Calculated properties

Task: estimate the GGA-PBEsol result for tetragonal Ba<sub>2</sub>FeNbO<sub>6</sub> (barium iron niobate) [P4/mmm, tetragonal] (biaxially strained by -3% in the (110) plane) (remark: not the ground state).
Answer: atomic volume 13 Å^3/atom

Task: estimate the HSEsol result for K3Cl2I [P-6m2] (at 8 GPa).
Answer: calculated minimum vertical band gap 4.386 eV

Q: What does GGA-PBE give for orthorhombic Sn<sub>2</sub>FeNbO<sub>6</sub> [Amm2, orthorhombic]?
A: The largest local magnetic moment (spin contribution) is 3.917 μB.

Q: What does GGA-PBE give for monoclinic Zn<sub>2</sub>CdGa<sub>2</sub>GeO<sub>8</sub> [Cm, monoclinic] (-1.5% strain applied along the [010] axis)?
A: The conduction-band effective mass is 0.16 m₀.

Q: What does GGA-PBE give for orthorhombic TiHf<sub>2</sub>TaSi<sub>4</sub> [Pmmm, orthorhombic]?
A: The heat of formation is -0.4 eV/atom.

Q: What does DFT-LDA give for rhombohedral Si<sub>5</sub>C<sub>3</sub>Ge<sub>2</sub> [R3m, rhombohedral] (+1% biaxial strain parallel to (0001), zero out-of-plane strain)?
A: The calculated electronic band gap is 0.0 eV.

Q: What does DFT-LDA give for tetragonal Al<sub>2</sub>AsSb [P4/mmm, tetragonal] (pressurized to 1 GPa) (remark: doubtful)?
A: The mean Fermi speed is 6.287 10⁵ m/s.

Q: What does GFN1-xTB (tight binding) give for Ge15C [Amm2]?
A: The lowest zone-center optical phonon frequency (negative if imaginary) is -117.7 cm-1.

Q: What does rev-vdW-DF2 give for PtTe2 [P-3m1] (remark: without LO-TO splitting)?
A: The highest phonon wavenumber at q = 0 (without LO–TO splitting) is 164 cm-1.

Task: estimate the GGA-PBE result for Sr2HfRuO6 [I4/m].
Answer: atomic volume 13 Å^3/atom

Task: estimate the r2SCAN+D3(BJ) result for trigonal BeZnSeTe [P3m1, trigonal].
Answer: conduction-band effective mass 0.17 m₀

Q: What does AM05 give for rutile hafnium oxide?
A: The orientationally averaged effective hole mass (harmonic average) is 1.918 m₀.

Q: What does r²SCAN give for orthorhombic GaAlNAs [Pmc2<sub>1</sub>, orthorhombic] (remark: doubtful: it includes the strain energy of another functional's geometry)?
A: The heat of formation is -0.6 eV/atom.

Q: What does r²SCAN give for tetragonal EuNaInHg [P4/nmm, tetragonal]?
A: The largest local magnetic moment (spin contribution) is 6.860 μB.

Task: estimate the PET-OMat-S (machine-learned potential) result for hexagonal ZrMoN<sub>2</sub> [P-6, hexagonal].
Answer: elastic stiffness constant C<sub>44</sub> 137.0 GPa, polycrystalline Poisson's ratio ν (Hill average) 0.288, longitudinal acoustic velocity (polycrystalline average) 7.575 km s⁻¹, v<sub>t</sub> (polycrystal) 4.130 km s⁻¹ and Θ<sub>D</sub> (elastic) 602.0 K

Q: What does GGA-PBEsol give for wurtzite gallium antimonide [P6<sub>3</sub>mc, hexagonal] (biaxially strained by -1% in the (0001) plane)?
A: The strain energy per atom is 2.323 meV/atom and the average in-plane stress (tensile positive) is -1.265 GPa.

Task: estimate the DFT-LDA result for cubic YRh<sub>3</sub>C [Pm-3m, cubic] (+3% strain along [111], no Poisson relaxation).
Answer: lowest zone-center optical phonon frequency (negative if imaginary) 90.88 cm-1

Q: What does GGA-PBEsol give for a two-dimensional (2D) nanosheet of AsSbSTe<sub>2</sub> (+3% equibiaxial in-plane strain)?
A: The orientationally averaged effective hole mass (harmonic average) is 0.500 m₀, the strain energy per atom is 13.81 meV/atom and the mean in-plane stress (σ<sub>xx</sub> + σ<sub>yy</sub>)/2 (negative in compression) is 2.518 N/m.

Task: estimate the GGA-PBEsol result for orthorhombic BaSrRu<sub>2</sub>O<sub>6</sub> [Amm2, orthorhombic] (+0.5% strain applied along the [001] axis).
Answer: atomic volume 13 Å^3/atom

Task: estimate the GGA-PBE result for trigonal YAl<sub>3</sub>B<sub>2</sub>N<sub>6</sub> [P3m1, trigonal] (remark: doubtful).
Answer: conduction-band effective mass 1.93 m₀

Q: What does RPBE give for Tl2Na3Ag3Se4 [Cm] (on the lattice of K2Na3Ag3Se4) (remark: doubtful)?
A: The orientationally averaged effective hole mass (harmonic average) is 1.009 m₀.

Q: What does GGA-PBEsol give for cubic PbSn<sub>3</sub>O<sub>4</sub>H<sub>6</sub> [Fm-3m, cubic] (pressurized to 12 GPa)?
A: The atomic volume is 10 Å^3/atom.

Task: estimate the GGA-PBE result for hexagonal Sr<sub>5</sub>Co<sub>5</sub>In [P-6m2, hexagonal].
Answer: atomic volume 26 Å^3/atom

Q: What does EAM (force field) give for rhombohedral NiAl<sub>3</sub> (nickel trialuminide) [R-3m, rhombohedral] (-0.75% strain applied along the [0001] axis) (remark: doubtful: it relaxed to a cell whose proportions differ from the given one's by over 8%)?
A: The strain energy per atom is 0.389 meV/atom and the uniaxial normal stress (compression negative) is -1.185 GPa.

Q: What does GGA-PBEsol give for RbYOTe [Pmm2] (-1.5% biaxial strain in the (001) plane)?
A: The calculated electronic band gap is 0.0 eV.

Task: estimate the GGA-PBE result for orthorhombic lanthanum tantalate (biaxially strained by +1% in the (001) plane).
Answer: calculated electronic band gap 3.3 eV

Task: estimate the PBE+U result for monoclinic NaFeMo<sub>2</sub>O<sub>8</sub> (sodium iron double molybdate) [C2/c, monoclinic].
Answer: total magnetic moment per atom 0.4 μB per atom

Task: estimate the GGA-PBEsol result for In4PSb3 [P3m1] (-1.6% biaxial strain in the (0001) plane).
Answer: mean density of states in a window of roughly ±0.2 eV centred on E<sub>F</sub> 0.053 states/eV per atom, strain energy per atom 5.107 meV/atom and average in-plane stress (tensile positive) -1.616 GPa

Q: What does GW (G0W0@PBE) give for marcasite-type ruthenium diarsenide [Pnnm, orthorhombic] (+2.4% biaxial strain parallel to (001), zero out-of-plane strain)?
A: The calculated electronic band gap is 0.7 eV.
When unstrained RuAs2 (Pnnm) is measured, the band gap is 0.8 eV.

Task: estimate the GGA-PBEsol result for trigonal MgCd<sub>5</sub>S<sub>6</sub> [P31m, trigonal] (+1% strain applied along the [0001] axis).
Answer: atomic volume 24 Å^3/atom

Task: estimate the PET-OMat-S (machine-learned potential) result for rhombohedral AlBAsSb [R3m, rhombohedral].
Answer: atomic volume 20 Å^3/atom

Q: What does r²SCAN give for a sheet of WTiS2Te2 (remark: doubtful)?
A: The work function φ is 4.9 eV.